First-principles data

rock-salt lanthanum monotelluride | AM05 | formation energy: -1.58 eV per atom [observed: formation enthalpy = -279.2 kJ/mol (298 K, Knudsen effusion mass spectrometry)]